First-principles data

formula	space group	case	theory	remark	result
BN	F-43m	Ta on B's site, neutral, 2 unpaired electrons, 1e20 defects/cm³	PBEsol (partly with r2SCAN force constants) + T-matrix and Boltzmann transport	the same calculation in r2SCAN missed its lab check; leaves out scattering by the defect's spin or reorientation; rough, as a distortion around the defect is nearly unstable; the force constants are rough	avg. phonon-defect scattering rate (ΔM only, f = 3 THz) 9.6 ns⁻¹; avg. phonon-defect scattering rate (ΔM only, f = 4 THz) 85 ns⁻¹; avg. phonon-defect scattering rate (ΔM only, f = 6 THz) 520 ns⁻¹; avg. phonon-defect scattering rate (ΔM only, f = 8 THz) 110 ns⁻¹; avg. phonon-defect scattering rate (ΔM only, f = 12 THz) 54 ns⁻¹; avg. phonon-defect scattering rate (ΔM only, f = 16 THz) 58 ns⁻¹
missing oxygen atom in a low-density amorphous InGaZnO4 network of 5.24 g/cm³	-	sample #1, 168 atoms	r2SCAN + transition-state theory	a learned potential made the glass; not checked against measurements; corrected for the glass's own relaxation	Arrhenius activation energy of the defect diffusivity (q = +2, 100–400 °C) 1.22 eV; log10 D_0 (cm²/s), q = +2, 100–400 °C -2.3
O in place of one Si atom 4.9 Å below the Ni/Si-terminated NiSi(111) surface	-	axes b < a < c, O relaxes off the site	rev-vdW-DF2	a whole plane shifted sideways, so it may depend on the slab's size	perpendicular height of oxygen measured from the outermost atoms of the clean surface -4.80 Å; off-site displacement of O 0.96 Å; O–Si nearest-neighbour distance 1.82 Å; O–Ni nearest-neighbour distance 1.99 Å; O Bader charge -1.42 e; maximum displacement of the host atoms 0.42 Å
C_Si defect 4.4 Å beneath the Co/Si-terminated (100) surface of CoSi	-	-	RPBE on rescaled rev-vdW-DF2 geometries	the same calculation in rev-vdW-DF2 missed its lab check on pure metals; the clean slab may be magnetic	reaction energy for C substitution on the Si site, consuming CH4(g) and producing 2 H2(g) and Si(s) 5.16 eV